Computed values

With HSE, we obtain for Ca replacing Ga next to Fe replacing Ga (Ca_Ga–Fe_Ga) in wurtzite gallium mononitride (charge 0, spin 2, about Cs symmetry, nucleus: Ga with 4 N at 1.93 to 1.98 Å, 3.13 Å from the atom with the most spin, mean of 2 alike) a ⁶⁹Ga nuclear quadrupole coupling eQV_zz/h of 13.5 MHz, a quadrupolar asymmetry parameter η_Q of 0.15, a spin density integrated over the atom's Voronoi cell of 0.005 electrons, an atomic s spin population ρ_s (PAW sphere) of 0.002 electrons, a spin-up minus spin-down p occupation in the atom's PAW sphere of 0.002 electrons and an integrated d spin density inside the atomic PAW sphere of 0.001 electrons. With DD-PBE0 on HSE06 geometries, we obtain for Be on Ga's site next to Ca on Ga's site in beta-Ga2O3 (space group C2/m) (charge -1, spin 1/2, on the Ga site with 4 O at a mean 1.84 Å and the Ga site with 6 O at a mean 2.00 Å, about C1 symmetry, nucleus: Ga with 6 O at 1.92 to 2.06 Å, 2.06 Å from the atom with the most spin) a ⁶⁹Ga nuclear quadrupole coupling eQV_zz/h of 17.8 MHz and a spin density integrated over the atom's Voronoi cell of -0.005 electrons.